DFT results

1. (1 0 1)-oriented α-TeO2 surface, 8.1-Å-thick slab: hybrid DFT (HSE06) ionization potential (IP) 6.78 eV
2. (1 1 0)-oriented AlIn2P3 surface in No. 36, 8.0-Å-thick slab: r2SCAN+rVV10 ionization potential (IP) 5.78 eV